Computed values

Formula & Space group & Functional & Formation energy [eV/atom] \\
\hline
MoTi$_3$ & No. 71 & DFT (r2SCAN) & -0.06 \\
enargite-type Cu$_3$PSe$_4$ & - & DFT (PBEsol) & -0.14 \\